First-principles data

OFR2 run on AlBNP in Pmm2, ε_[001] = +1.2%, uniaxial finished: density of electronic states g(E) within roughly 0.2 eV on either side of the Fermi level = 0.172 states/eV per atom, ⟨v_F⟩ = 8.051 10⁵ m/s, strain energy E_s = 0.890 meV per atom, uniaxial normal stress (compression negative) = 2.213 GPa
r2SCAN run on ScAsS3 in R3c (remark: without LO-TO splitting) finished: top zone-centre optical mode = 380 cm-1
r2SCAN0 run on KMgAgTe₂ in I4̄m2 finished: theoretical minimum direct band gap = 3.248 eV
r2SCAN run on Na₂Ga₂OSe₃ in C2, ε_[010] = -1%, uniaxial finished: volume per atom = 22.3 Å³/atom
r2SCAN run on LaYSbC₂ in I4mm, cell parameters taken from LaYSbO₂ finished: mean nearest-neighbour distance = 2.594 angstrom, mean bond length between the C site and its 4 nearest neighbours = 2.422 angstrom
HSE06+D3 run on PbBrI in R3̄m, (0001) plane strained biaxially by -1% finished: theoretical band gap = 2.80 eV
r2SCAN run on CuNi₃Al₄ in Cmmm finished: room-temperature resistivity = 6.4 μΩ·cm
HSE06 run on dicalcium germanide in Fm3̄m finished: theoretical band gap = 1.03 eV